Computed values

- Ti2SiAsTe2 in P-4m2: rVV10 bulk modulus 50 GPa
- Cd₅OTe₄ in I-4m2: MACE-MPA-0 (machine-learned potential) shear modulus (Hill average) 12.78 GPa, Young's modulus (Hill average) 34.66 GPa, elastic constant C11 64.43 GPa, elastic constant C12 27.09 GPa, elastic constant C13 33.09 GPa, elastic constant C33 48.74 GPa